Calculated properties

Within ωB97M-V//r²SCAN+rVV10, adsorbed CF$_{2}$ on a hydroxylated α-Al$_{2}$O$_{3}$(1$\bar{1}$02) slab with 4.1 terminal OH and 4.1 bridging OH per square nanometre (coverage 0.82 per nm², reacted: split into CF (on Al and O) and F (on Al), 1 C-F bond opened) (remark: not checked against measurements; other products may be lower) is found to have a reactive adsorption energy E$_{ads}$ vs. gas-phase adsorbate (more negative = stronger binding) of -3.76 eV.

ZnEt2 adsorbed on β-Si3N4(0001) with 6.0 Cl and 6.0 NH per nm² (coverage 0.67 per nm², reacted: split into ZnC2H5Cl (with Cl from the surface, unbound) and C2H5 (on Si), 1 Zn-C bond opened) was studied in RPBE-D3//r²SCAN+rVV10 (remark: not checked against measurements; other products may be lower), where its reactive adsorption energy E$_{ads}$ vs. gas-phase adsorbate (more negative = stronger binding) equals -1.02 eV.

SiMe2Cl2 adsorbed on bare monoclinic ZrO2(-111) (coverage 0.75 per nm², reacted: split into SiC2H6Cl (on O and Zr) and Cl (on Zr), 1 Si-Cl bond opened) was studied in HSE06-D3//r²SCAN+rVV10 (remark: not checked against measurements; other products may be lower), where its reactive adsorption energy E$_{ads}$ vs. gas-phase adsorbate (more negative = stronger binding) equals -3.00 eV.

Si(OEt)4 adsorbed on bare Ta(110) (coverage 0.81 per nm², reacted: split into SiC6H15O3 (on Ta) and C2H5O (on Ta), 1 Si-O bond opened) was studied in rev-vdW-DF2 (remark: the same calculation in r2SCAN+rVV10 missed its lab check; other products may be lower), where its reactive adsorption energy E$_{ads}$ vs. gas-phase adsorbate (more negative = stronger binding) equals -3.66 eV.

Within rev-vdW-DF2//r²SCAN+rVV10, the N adatom on AlN(0001) with 3/4 of the top-layer Al atoms capped by OH and 1/4 by H$_{2}$O (coverage 1.00 per nm², reacted: NH (with H from the surface, on O)) (remark: not checked against measurements; the slab has an unscreened polarization field; the surface is metastable, as it has a lower form; other products may be lower) is found to have a reactive adsorption energy E$_{ads}$ vs. gas-phase adsorbate (more negative = stronger binding) of -2.16 eV.

trifluoroacetylacetone (enol) adsorbed on Si(111), with one H on each top Si atom (coverage 0.87 per nm², reacted: C5H6O2F3 (with H from the surface, on Si), 1 O-H bond opened and 1 O-H bond formed) was studied in RPBE-D3//r²SCAN+rVV10 (remark: not checked against measurements; other products may be lower), where its reactive adsorption energy E$_{ads}$ vs. gas-phase adsorbate (more negative = stronger binding) equals -1.04 eV.

SiH2(NEt2)2 adsorbed on bare Pd(111) (coverage 0.61 per nm², reacted: split into SiC8H21N2 (on Pd) and H (on Pd), 1 Si-H bond opened) was studied in r²SCAN+rVV10 (remark: this method missed its lab check; other products may be lower), where its reactive adsorption energy E$_{ads}$ vs. gas-phase adsorbate (more negative = stronger binding) equals -3.94 eV.

Within ωB97M-V//r²SCAN+rVV10, InMe3 adsorbed on GaN(0001), with H on three in four of the top Ga atoms (coverage 0.95 per nm², reacted: split into InCH3 (on Ga), CH3 (on Ga) and CH4 (with H from the surface, unbound), 2 In-C bonds opened) (remark: not checked against measurements; the slab has an unscreened polarization field; other products may be lower) is found to have a reactive adsorption energy E$_{ads}$ vs. gas-phase adsorbate (more negative = stronger binding) of -2.96 eV.

Ti(NMe2)4 adsorbed on fluorinated rutile TiO2(110), with 5.2 terminal F and 5.2 bridging F per nm² (coverage 0.87 per nm², reacted: its Ti on 2 F, rearranged, and in the adsorbate 1 N-N bond formed) was studied in HSE06-D3//r²SCAN+rVV10 (remark: not checked against measurements; electrons probably enter the slab's conduction band, so it's sensitive to the cell and method; depends on the slab's thickness; the surface is metastable, as it has a lower form; other products may be lower), where its reactive adsorption energy E$_{ads}$ vs. gas-phase adsorbate (more negative = stronger binding) equals -2.43 eV.

Within rev-vdW-DF2//r²SCAN+rVV10, adsorption system of F$_{2}$ on hydroxylated In$_{2}$O$_{3}$(111) (bixbyite), 3.4 bridging OH nm^-2 (coverage 0.56 per nm², reacted: split into 2 × F (on In), 1 F-F bond opened) (remark: not checked against measurements; other products may be lower) is found to have a reactive adsorption energy E$_{ads}$ vs. gas-phase adsorbate (more negative = stronger binding) of -3.38 eV.

Within r²SCAN+rVV10, GaMe3 adsorbed on bare Ni(100) (coverage 1.04 per nm², reacted: split into GaCH3 (on Ni) and 2 × CH3 (on Ni), 2 Ga-C bonds opened) (remark: this method missed its lab check; other products may be lower) is found to have a reactive adsorption energy E$_{ads}$ vs. gas-phase adsorbate (more negative = stronger binding) of -2.88 eV.

SF$_{6}$ adsorbed on the clean p(2×2) Si$_{0.5}$Ge$_{0.5}$(100) surface with buckled dimers (coverage 0.82 per nm², reacted: split into SF3 (on Ge), F (on Ge) and 2 × F (on Si), 3 S-F bonds opened) was studied in ωB97M-V//r²SCAN+rVV10 (remark: the same calculation in r2SCAN+rVV10 missed its lab check; one random arrangement of the alloy; other products may be lower), where its reactive adsorption energy E$_{ads}$ vs. gas-phase adsorbate (more negative = stronger binding) equals -7.86 eV.

OH adsorbed on GaAs(100)-(2×2), ending in As dimers with one H each (coverage 0.78 per nm², reacted: OH2 (with H from the surface, unbound)) was studied in ωB97M-V//r²SCAN+rVV10 (remark: not checked against measurements; other products may be lower), where its reactive adsorption energy E$_{ads}$ vs. gas-phase adsorbate (more negative = stronger binding) equals -2.47 eV.

BF$_{3}$/r-SnO$_{2}$(110) (clean) (coverage 0.78 per nm², reacted: split into BF2 (on O and Sn) and F (on Sn), 1 B-F bond opened) was studied in rev-vdW-DF2//r²SCAN+rVV10 (remark: not checked against measurements; depends on the slab's thickness; other products may be lower), where its reactive adsorption energy E$_{ads}$ vs. gas-phase adsorbate (more negative = stronger binding) equals -1.79 eV.

Si$_{2}$Cl$_{6}$ adsorbed at the a-HfO$_{2}$ surface with an F density of 6.7 per nm² (coverage 0.84 per nm², reacted: split into Si2FCl5 (with F from the surface, on Hf) and Cl (on Hf), 1 Si-Cl bond opened) was studied in RPBE-D3//r²SCAN+rVV10 (remark: not checked against measurements; one small patch, and a learned potential made the glass; the surface is metastable, as it has a lower form; other products may be lower), where its reactive adsorption energy E$_{ads}$ vs. gas-phase adsorbate (more negative = stronger binding) equals -0.84 eV.

Within RPBE-D3//r²SCAN+rVV10, hexafluorobutadiene adsorbed on fluorinated bixbyite Y2O3(111), with 3.1 bridging F per nm² (coverage 0.52 per nm², reacted: split into C4F4 (on O and Y) and 2 × F (on Y), 2 C-F bonds opened) (remark: not checked against measurements; other products may be lower) is found to have a reactive adsorption energy E$_{ads}$ vs. gas-phase adsorbate (more negative = stronger binding) of -2.43 eV.